Calculated properties

monoclinic AgGaSTe (Cc, monoclinic) was studied in PET-MAD-S 1.6 (machine-learned potential), where its elastic Debye temperature equals 198.6 K.
Within hybrid DFT (HSE06), Al5As3Sb2 (Imm2) (+2% biaxial strain in the (001) plane) is found to have a computed smallest direct gap of 1.432 eV.
Within DFT (PBEsol), tetragonal MgLa$_{3}$Y$_{2}$ (P4/mmm, tetragonal) is found to have a density of states within about 0.2 eV of the Fermi level of 1.424 states/eV per atom, a shear modulus (Hill average) of 15.88 GPa, a Young's modulus (Hill average) of 41.22 GPa, an elastic constant C11 of 57.74 GPa, an elastic constant C12 of 10.06 GPa and an elastic constant C13 of 32.63 GPa.
Within DFT (r2SCAN), hexagonal TiRh$_{2}$ (P6$_{3}$/mmc, hexagonal) is found to have a density of states within about 0.2 eV of the Fermi level of 0.559 states/eV per atom, a Drude plasma energy (mean over directions) of 4.029 eV, a Drude plasma energy (in the basal plane) of 3.300 eV, a Drude plasma energy (along c) of 5.189 eV, a resistivity times mean free path, ρλ (mean over directions) of 13.55 10⁻¹⁶ Ω m² and a resistivity times mean free path, ρλ (in the basal plane) of 21.60 10⁻¹⁶ Ω m².
monoclinic Ba$_{2}$Cu$_{3}$AgO$_{4}$ (C2/m, monoclinic) (+1% strain applied along the [010] axis) was studied in DFT (PBEsol) (remark: without LO-TO splitting), where its highest zone-center phonon equals 625 cm-1.
tetragonal RuCuZn (P4/nmm, tetragonal) (cell parameters taken from RuCuAl) was studied in LAK, where its density of states within about 0.2 eV of the Fermi level equals 0.256 states/eV per atom.
orthorhombic TiNiSi$_{2}$ (Pmn2$_{1}$, orthorhombic) was studied in DFT (r2SCAN), where its density of states within about 0.2 eV of the Fermi level equals 0.338 states/eV per atom.
Within optPBE-vdW, rhombohedral Ti$_{2}$Ge$_{5}$C$_{7}$ (R3m, rhombohedral) ((0001)-plane biaxial strain: -2.4%) is found to have a computed band gap of 0.60 eV.
Within SevenNet-0 (machine-learned potential), Hf$_{2}$SnC MAX phase (P6$_{3}$/mmc, hexagonal) is found to have a lowest optical phonon at the zone centre (negative if imaginary) of 36.28 cm⁻¹.
rhombohedral HgBe$_{3}$S$_{3}$Se (R3m, rhombohedral) was studied in DFT (PBEsol) (remark: without LO-TO splitting), where its highest zone-center phonon equals 638 cm-1.
Within PET-MAD-S 1.6+D3(BJ) (machine-learned potential), monoclinic Te$_{4}$Sb$_{3}$AsI$_{4}$ (Cm, monoclinic) is found to have a volume of 36.0 Å³/atom.
rhombohedral CoPdO$_{2}$ (R$\bar{3}$m, rhombohedral) (cell parameters taken from RhPdO$_{2}$) was studied in vdW-DF-cx, where its density of states within about 0.2 eV of the Fermi level equals 0.417 states/eV per atom and its mean Fermi velocity equals 2.460 10⁵ m/s.